{"compound": "bare Si(100), with buckled dimers (p(2×2))", "system": "one impact of a neutral 25 eV F atom, incident along the normal, aimed at a point 0.1 Å from the highest Si atom, on a line that passes 0.10 Å from Si at the top and 1.82 Å from Si 1.4 Å below the top, slab at 0 K", "method": "r2SCAN molecular dynamics", "remark": "the pseudopotentials make the closest collision's repulsion too low; the slab is thin for this impact; an atom too slow to escape was removed all the same; one trajectory, not a mean", "residual kinetic energy of the retained atoms when the run ends at 346 fs [eV]": 4.52, "ΔE_pot(t_end = 346 fs) [eV]": 15.38, "time-integrated power lost through damping to the surrounding solid at the end of the 346 fs trajectory [eV]": 5.54}
{"compound": "fluorinated m-HfO2(-111) (18.3 F/nm²)", "system": "one impact of a neutral 25 eV Br atom, θi = 0°, b = 1.14 Å from F at +1.0 Å and 1.30 Å from Hf at −0.5 Å relative to the top, T_slab = 0 K", "method": "r2SCAN molecular dynamics", "remark": "one trajectory, not a mean", "residual kinetic energy of the retained atoms when the run ends at 371 fs [eV]": 8.24, "ΔE_pot(t_end = 371 fs) [eV]": 7.59, "time-integrated power lost through damping to the surrounding solid at the end of the 371 fs trajectory [eV]": 8.08}